[hybrid DFT (HSE06)] rock-salt lead monoselenide, Ru atom occupying a Pb lattice site: nearest-neighbour Ru–Se distance, charge state +1 = 2.54 angstrom, magnitude of the Ru displacement from its lattice site for defect charge +1 = 0.05 angstrom, nearest-neighbour Ru–Se distance, charge state 0 = 2.54 angstrom, magnitude of the Ru displacement from its lattice site for defect charge 0 = 0.05 angstrom
[hybrid DFT (HSE06)] MgZnSe2 (P-4m2), Ru on Mg's site, an ordered alloy: nearest-neighbour Ru–Se distance, charge state -1 = 2.53 angstrom, magnitude of the Ru displacement from its lattice site for defect charge -1 = 0.01 angstrom